First-principles data

[MACE-MPA-0+D3(BJ) (machine-learned potential)] monoclinic ordered WS₀.₂₅Se₁.₇₅ (Pm): volume = 20.4 Å³/atom
[PET-OMat-S (machine-learned potential)] tetragonal Zr₄CAs₄ (I4/mmm), under biaxial strain of -3.6% in the (001) plane: lowest optical phonon at the zone centre (negative if imaginary) = -31.07 cm⁻¹
[DFT-PBE] tetragonal tantalum diarsenide (I4/mmm): density of states within about 0.2 eV of the Fermi level = 0.461 states/eV per atom, mean Fermi velocity = 8.829 10⁵ m/s
[DFT-PBEsol] orthorhombic Hf₂NbTi₅Si₈ (Pmm2), under biaxial strain of -2.4% in the (010) plane: calculated band gap = 0.00 eV
[r2SCAN+D3(BJ)] monoclinic Bi₃SbTe₆ (Pm): volume = 34.5 Å³/atom
[DFT-PBEsol] tin(II) telluride, 2D sheet: lowest optical phonon at the zone centre (negative if imaginary) = 17.36 cm⁻¹
[PBE+U] monoclinic Fe₄V₂O₉ (P2₁/c): volume = 11.7 Å³/atom
[MACE-MPA-0 (machine-learned potential)] monoclinic ZrTa₂C₃ (C2/m): volume = 11.7 Å³/atom